{"compound": "h-boron nitride", "space_group": "#194", "system": "-3.6% strain along [1-100], no Poisson relaxation", "method": "GFN1-xTB (tight binding)", "total energy per atom referenced to zero strain [meV/atom]": 33.34, "stress along the uniaxial loading direction (positive for tension) [GPa]": -33.28}
{"compound": "orthorhombic PbK2As2", "space_group": "#72", "method": "r2SCAN meta-GGA", "E_form [eV/atom]": -0.40}
{"compound": "CrIr", "space_group": "P4/mmm", "system": "on the lattice of VIr", "method": "r²SCAN+SOC", "near-Fermi-level density of states (DOS, window half-width ≈ 0.2 eV) [states/eV per atom]": 0.941, "largest single-site spin moment (m_max) [μ_B]": 2.641, "largest single-atom μ_orb (magnitude) [μ_B]": 0.077}
{"compound": "monoclinic CuAg2S2", "space_group": "#14", "system": "under 16 GPa pressure", "method": "HSE06 hybrid DFT", "calculated energy band gap [eV]": 0.00}